{"formula": "tetragonal LaZr2Ir2", "sg": "I4/mmm", "case": "at 1 gigapascals", "xc": "r²SCAN", "remark": "without LO-TO splitting", "highest optical phonon frequency at Γ [cm^-1]": 228}
{"formula": "HfSi5C6", "sg": "R3", "xc": "r²SCAN", "remark": "without LO-TO splitting", "highest optical phonon frequency at Γ [cm^-1]": 890}
{"formula": "tetragonal TaNbW6", "sg": "P4/mmm", "xc": "HISS", "remark": "without LO-TO splitting", "highest optical phonon frequency at Γ [cm^-1]": 273}
{"formula": "AgAuBr2Cl2", "sg": "P-1", "case": "-3% biaxial strain in the (001) plane", "xc": "r2SCAN+D3(BJ)", "remark": "without LO-TO splitting", "highest optical phonon frequency at Γ [cm^-1]": 340}